Crystal & Space group & Case & Theory & Remark & Result \\
\hline
CrTe7S7O29(SO3) & P1 & - & DFT (r2SCAN) & - & mass per unit volume 3.97 g/cm³; decomposition energy (negative if stable) 136 meV atom⁻¹; atomization energy per atom 3.90 eV atom⁻¹ \\
BaY₂NiO₅ (013) & Immm & - & band alignment (HSE06, as a correction to r²SCAN+U+rVV10) & from the mean of two faces 0.6 eV apart; about 1.0 eV more on a face of like energy & hybrid-functional (HSE06) hole barrier ΔEv from InP for the most stable surface -0.48 eV \\
Hg₄Se₃S & Pmn2₁ & - & r²SCAN+rVV10 & - & Wulff shape elongation 1.51; ECS flatness 1; weighted surface energy γ̄ (Wulff shape) 0.30 J/m^2; E_f of a 5 nm nanoparticle -0.148 eV atom⁻¹; sphericity (Wulff construction) 0.92 \\
NaMnAs & P4/nmm & - & DFT (r2SCAN) & - & computed direct band gap 1.33 eV \\
W₂N₃ & Cm & P interstitial (Pᵢ) & DFT (r2SCAN) & - & relaxation volume Ω_rel of an interstitial phosphorus atom 14.0 Å³; ΔM_tot of the cell on adding one P atom 1.37 μ_B \\
Heusler MgNi₂Sb & - & - & DFT-PBEsol & - & mass per unit volume 7.73 g/cm³; decomposition energy (negative if stable) 70 meV atom⁻¹; DOS at EF 0.41 per eV per atom \\
Ag₂ZnSiTe₄ & I4̄2m & - & r²SCAN+rVV10 & - & mass per unit volume 5.77 g/cm³; decomposition energy (negative if stable) 33 meV atom⁻¹; atomization energy per atom 3.00 eV atom⁻¹ \\
Os3PtAl4 & P4/mmm & - & DFT (r2SCAN) & - & net magnetic moment μ 0.00 μB/atom \\
CoNi₂ & Immm & Cu interstitial (Cuᵢ) & DFT (r2SCAN) & - & ΔM_tot of the cell on adding one Cu atom 0.41 μ_B \\
NaCo₂B₂ & I4/mmm & elements: metals & DFT (r2SCAN) & - & lowest antisite pair formation energy 2.89 eV \\
TiPd5Si & P4/mmm & (113) surface & DFT (r2SCAN) & - & surface energy σ 1.79 J/m^2 \\
NiRh14 & P42/mnm & (101) surface & DFT (r2SCAN) & - & surface energy σ 2.01 J/m^2 \\
Li₄Fe₃Cr₃Sb₂O₁₆ (110) & Cm & - & DFT (r2SCAN) & - & surface energy σ 0.95 J/m^2 \\
La₂Pt₄B (102̄) & P2₁/m & - & DFT-PBEsol & - & surface energy σ 1.11 J/m^2 \\
CuPO3 & R-3 & - & DFT (r2SCAN) & - & mass per unit volume 3.08 g/cm³; decomposition energy (negative if stable) 73 meV atom⁻¹; atomization energy per atom 4.86 eV atom⁻¹ \\
Nb₆AuIn & P4/mmm & - & DFT (r2SCAN) & - & mass per unit volume 9.85 g/cm³; decomposition energy (negative if stable) 27 meV atom⁻¹; atomization energy per atom 5.64 eV atom⁻¹; DOS at EF 0.78 per eV per atom \\
Hf₃GaC₂ (0001) & P6₃/mmc & - & DFT (r2SCAN) & on the Hf side of (0001), next to Hf & dissociation barrier of adsorbed H₂O (r2SCAN) 0.17 eV; dissociative chemisorption energy of H₂O with fragments on neighbouring sites at the r²SCAN level -4.62 eV; energy of the H₂O dissociation transition state with the r2SCAN functional -0.649 eV \\
Y₃Mg₂Pd₃ (133) & Cmcm & - & DFT (r2SCAN) & - & electron work function 3.52 eV \\
Bi7NbSi8O28 & P1 & - & DFT (r2SCAN) & - & volume per atom 13.3 Å3/atom \\
CuZn2AlSe4 & I-42m & - & hybrid DFT (HSE06) & - & formation enthalpy -0.84 eV atom⁻¹ \\
NaTaSiO₅ & C2/c & - & the study of doping limits (r²SCAN, against HSE06's band edges) & - & lowest Fermi level attainable by p-type doping, referenced to the VBM 1.60 eV \\
HfTi₂N₂ & Immm & - & r²SCAN+rVV10 & - & formation enthalpy -1.74 eV atom⁻¹ \\
Mg₇Al₂₂O₄₀ (001) & Cm & - & DFT (r2SCAN) & - & surface energy σ 2.19 J/m^2 \\
ZrGe & Fm-3m & - & DFT (r2SCAN) & - & formation enthalpy -0.85 eV atom⁻¹ \\
Zn₂ScSbO₆ & R3 & - & hybrid DFT (HSE06) & - & volume per atom 11.1 Å3/atom \\
Cs₂MgBr₄ & I4/mmm & - & DFT (r2SCAN) & - & modulus of elasticity in shear 7 GPa; modulus of elasticity 19 GPa \\
CuMgP₂O₇ & P1̄ & - & r²SCAN+U+rVV10 & - & formation enthalpy -2.37 eV atom⁻¹ \\
InTi3N2 & P63/mmc & (10-10) surface & the study of adsorption in HSE06 (starting from r²SCAN's structures) & - & Ead of O using HSE06 -1.649 eV \\
Fe4Al3Si & P-1 & (100) surface & DFT (r2SCAN) & - & electron work function 4.44 eV \\
La₂IrO₆ & P2₁/c & - & DFT-PBEsol & - & maximum local magnetic moment 0.97 μ_B; saturation magnetisation μ_0M_s 0.00 T; min(E_non-FM) − EFM -57 meV per magnetic atom \\
CdZn₄O₅ & Cmc2₁ & - & DFT (r2SCAN) & - & mass per unit volume 5.98 g/cm³; decomposition energy (negative if stable) 20 meV atom⁻¹; atomization energy per atom 3.63 eV atom⁻¹ \\
Bi₁₂CuIn₃O₂₈ & C2 & - & DFT (r2SCAN) & - & bulk modulus B 103 GPa \\